{"formula": "Ba3SiO5", "sg": "P-43m, #215", "xc": "rigid-ion Morse (force field)", "lowest Γ-point phonon frequency excluding acoustic modes (imaginary reported as negative) [1/cm]": 34.83}